Computed values

crystal; symmetry; theory; Hill-averaged shear modulus G_H [GPa]; E_VRH [GPa]; C11 [GPa]; C12 [GPa]; C13 [GPa]; C33 [GPa]
CuNi₂Ta; I4̄m2; SevenNet-l3i5 (machine-learned potential); 45.75; 127.1; 215.7; 188.3; 160.2; 280.2